DFT results

According to DFT-PBEsol, InI [Cmcm, orthorhombic] has a formation energy from the elements of -0.59 eV per atom. In experiments on InI (Cmcm), the formation enthalpy is -116.3 kJ/mol (298 K).
According to PBE+D3, CdGeI6 [P312, trigonal] (remark: doubtful: it includes the strain energy of another functional's geometry) has a formation energy from the elements of -0.53 eV per atom.
According to SevenNet-l3i5 (machine-learned potential), TiSi2O6 [C222, orthorhombic] has a formation energy from the elements of -2.86 eV per atom.
According to PET-MAD-S 1.6 (machine-learned potential), CsTlTiF6 [P3m1] has a formation energy from the elements of -3.30 eV per atom.
According to MACE-MPA-0 (machine-learned potential), ordered WGe0.5Si1.5 [P4mm, tetragonal] has a formation energy from the elements of -0.25 eV per atom.
According to PET-OMat-S (machine-learned potential), MgTiAgTl [F-43m, cubic] has a formation energy from the elements of 0.06 eV per atom.
According to DFT-PBEsol, TiMoN2 [P-3m1, trigonal] has a formation energy from the elements of -1.20 eV per atom.
At the PBE+D3(BJ) level, a two-dimensional crystal of Ga3Te2Se [Cm, monoclinic] (1L) shows a formation energy from the elements of -0.30 eV per atom.
According to DFT-PBE, WC-type NbN has a formation energy from the elements of -1.17 eV per atom. Experimentally, NbN (phase not stated) has a formation enthalpy of -59 kcal/mol, or -1.28 eV/atom (298 K).
According to PBE+D3, GaTeCl [Pnnm] (remark: doubtful: it includes the strain energy of another functional's geometry) has a formation energy from the elements of -0.77 eV per atom.
At the DFT-PBE level, IrPt3Ag4 [P-6m2, hexagonal] shows a formation energy from the elements of 0.09 eV per atom.
At the SevenNet-0 (machine-learned potential) level, PbSiCSn [Cm, monoclinic] shows a formation energy from the elements of 0.51 eV per atom.